First-principles data

## ZnUO4 (zinc uranium oxide) in P2/c, monoclinic
r2SCAN results
electronic part of the relative permittivity at the r²SCAN level: 5.89

## HgZn5O6 (mercury zinc oxide) in P31m, trigonal
r2SCAN results
electronic part of the relative permittivity at the r²SCAN level: 6.30

## perovskite LaNO2Zr
r2SCAN results
electronic part of the relative permittivity at the r²SCAN level: 6.27

## As3Cs5O10 in P4_12_12, tetragonal
r2SCAN results
electronic part of the relative permittivity at the r²SCAN level: 2.80

## beta-HfNBr in R-3m
r2SCAN results
electronic part of the relative permittivity at the r²SCAN level: 5.31

## Cs2GaTaSe4S in C2/m
r2SCAN results
electronic part of the relative permittivity at the r²SCAN level: 4.04

## LiSrAlN2 (lithium strontium aluminum nitride) in P2_1/c, monoclinic
r2SCAN results
electronic part of the relative permittivity at the r²SCAN level: 4.98

## orthorhombic O12W3Y2
r2SCAN results
electronic part of the relative permittivity at the r²SCAN level: 2.65